## ScAl7N8 [Cm, no. 8], gold substitutional on aluminum, an ordered alloy, on the 2a site with 4 N neighbours at a mean 1.91 Å
DD-RSH-CAM results
dNN(Au–N) at q = +4: 2.01 angstrom
magnitude of the Au displacement from its lattice site for defect charge +4: 0.72 angstrom
dNN(Au–N) at q = +1: 2.12 angstrom
magnitude of the Au displacement from its lattice site for defect charge +1: 0.31 angstrom
dNN(Au–N) at q = 0: 2.13 angstrom
magnitude of the Au displacement from its lattice site for defect charge 0: 0.19 angstrom